In₂B₂PAs₃ (No. 8), (010) surface plane, film 5.6 angstroms in thickness
functional: r²SCAN+D3(BJ)-ATM
surface energy γ: 0.45 J m⁻²

Hf₂ZrC₂N (No. 164), (101̄0) surface plane, film 5.6 angstroms in thickness
functional: r²SCAN
surface energy γ: 3.93 J m⁻²

Cs₂AgCuO₄ (No. 38), (010) surface plane, film 7.8 angstroms in thickness
functional: GGA-PBEsol
surface energy γ: 0.19 J m⁻²

Mg₂Cd₃Se₂Te₃ (No. 44), (100) surface plane, film 6.7 angstroms in thickness
functional: r²SCAN+rVV10
remark: doubtful: it includes the strain energy of another functional's geometry
surface energy γ: 0.45 J m⁻²

Hf₂GaC (No. 166), (112̄0) surface plane, film 8.1 angstroms in thickness
functional: PET-MAD-S 1.6 (machine-learned potential)
surface energy γ: 2.50 J m⁻²

Ni₂CuAl₄ (No. 38), (010) surface plane, film 4.1 angstroms in thickness
functional: r²SCAN
surface energy γ: 2.07 J m⁻²

Ga₂Sn₂Bi (No. 127), (100) surface plane, film 12.8 angstroms in thickness
functional: r²SCAN
surface energy γ: 0.33 J m⁻²

Ta₂WMo₂ (No. 42), (010) surface plane, film 9.1 angstroms in thickness
functional: r²SCAN
surface energy γ: 2.87 J m⁻²

Hf₂CN (No. 141), (101) surface plane, film 8.1 angstroms in thickness
functional: HSE
remark: doubtful: it includes the strain energy of another functional's geometry
surface energy γ: 2.38 J m⁻²

Zr3Ru2NiGa3 (P-62m), (10-10) surface, 6.1 Å film
functional: HSE
remark: doubtful: it includes the strain energy of another functional's geometry
surface energy γ: 2.14 J m⁻²

Mo₂RuTe₄ (No. 2), (001) surface plane, film 14.1 angstroms in thickness
functional: GGA-PBEsol
surface energy γ: 0.30 J m⁻²

Hf₂Ni₂Ga (No. 127), (100) surface plane, film 10.3 angstroms in thickness
functional: r²SCAN-L
remark: doubtful: it includes the strain energy of another functional's geometry
surface energy γ: 2.14 J m⁻²